DFT results

HSE06 run on BBr₂O₃RbZn₂ [R32, #155], bromine-site chlorine, 1 out of 8 (remark: doubtful: it includes the strain energy of another functional's geometry) finished: substitutional energy = -0.34 eV
LDA+SOC run on C₂GeInSc₄ [P6̄m2, #187], neutral germanium interstitial, 32-atom supercell finished: average DOS within approximately ±0.4 eV of the Fermi level = 0.359 states/eV per atom
SOGGA run on (010) Hf₃P surface [Cmcm, #63], 5.1 Å thick film finished: WF = 4.04 eV
r2SCAN run on Sb₃SrZn₃ [R3̄, #148], neutral vacancy on the strontium sublattice, 28-atom supercell finished: average DOS within approximately ±0.4 eV of the Fermi level = 0.452 states/eV per atom
PBEsol run on Mg2ZrPt3 [P4/mmm], Sc substituting for Zr, 1 in 4 finished: substitutional energy = -0.34 eV
r2SCAN+SOC run on (112̄0) AlTa surface [P6₃/mmc, #194], 8.7 Å thick film finished: WF = 3.73 eV
r2SCAN run on SSe₂Zn₃ [Cm, #8] finished: calculated max. energy gap near EF = 2.042 eV, calculated occupied-unoccupied gap = 2.042 eV
r2SCAN run on (001) Ge₂InKO₆ surface [C2/c, #15], 5.4 Å thick film finished: electron affinity χ = 4.70 eV
PBEsol run on (010) InMoO₄ surface [Cmmm, #65], 13.6 Å thick film (remark: doubtful: the cell isn't fully relaxed) finished: magnetic moment per atom = 0.14 μB/atom
PBEsol+DMFT run on CrFLi₂O₂ [P3̄m1, #164], neutral oxygen interstitial, 24-atom supercell (remark: not the ground state) finished: largest long-lived d-shell local moment in the paramagnetic state = 2.890 μB, largest instantaneous d-electron local moment = 3.035 μB
B3PW91 run on S₃SeSnZr [C2/m, #12], neutral vacancy on the zirconium sublattice, 24-atom supercell finished: calculated max. energy gap near EF = 1.104 eV, calculated occupied-unoccupied gap = 1.104 eV
r2SCAN run on (101̄0) MgN₂V surface [R3̄m, #166], 5.0 Å thick film finished: ⟨dNN⟩ = 1.861 angstrom, z_max − z_min of the slab's atomic positions = 5.679 angstrom, shortest interatomic distance = 1.666 angstrom
PBEsol+U run on ordered W₀.₂Mo₀.₈N [P6̄m2, #187], nitrogen-site carbon (site 3 of 3), 1 out of 20 finished: average DOS within approximately ±0.4 eV of the Fermi level = 0.544 states/eV per atom
PBEsol run on AgInMg₂S₄ [I4̄2m, #121], magnesium-site antimony, 1 out of 10 finished: substitutional energy = 4.42 eV
HSE06 run on (100) Ba₂Se₄Ti surface [I4/mmm, #139], 7.4 Å thick film (remark: doubtful: the cell's symmetry or starting geometry may have kept it from a lower structure) finished: calculated direct band gap = 0.758 eV
PBEsol run on Al₅As₂GaP₄ [P3m1, #156] finished: ΔHf = -0.50 eV per atom
r2SCAN run on (100) ordered Cd₀.₂₅Zn₀.₇₅S surface [Pmn2₁, #31], 9.6 Å thick film finished: ionization potential (IP) = 6.30 eV
PBEsol run on Sc7Rh2Se2, (010) film, about 14 Å thick (on the ordered crystal's own axes), with Ir for the outermost Rh finished: WF = 3.91 eV
r2SCAN run on AgPt₂Se₄ [P2/m, #10], neutral vacancy on the platinum sublattice (site 2 of 3), 28-atom supercell finished: average outward relaxation of the first-neighbor shell around the defect = -0.119 angstrom, max. displacement of host atoms = 0.138 angstrom
bond-order (force field) run on ordered Cd₀.₂Zn₀.₈Te [Cm, #8] finished: Voigt–Reuss–Hill shear modulus = 20.42 GPa, polycrystalline Young's modulus (Hill) = 54.11 GPa, VRH Poisson's ratio = 0.325, vL (polycrystal) = 3.659 km s⁻¹, polycrystalline shear wave velocity = 1.864 km s⁻¹, Debye temperature from elastic wave velocities = 203.4 K
HSE06 run on NiS₄V₂ [C2/m, #12] finished: average DOS within approximately ±0.2 eV of the Fermi level = 0.343 states/eV per atom
r2SCAN run on L12 Pd₃V, palladium-site bismuth, 1 out of 24 (remark: doubtful) finished: substitutional energy = 0.53 eV
PBEsol run on Au₈BaCu₄ [C2/m, #12], gold-site indium (14-fold site), 1 out of 16 finished: average DOS within approximately ±0.4 eV of the Fermi level = 0.289 states/eV per atom
r2SCAN+rVV10 run on Nb₂O₁₁W₂ [R3̄m, #166], nanosheet, 1-layer-thick film finished: energy of cleavage = 0.59 J m-2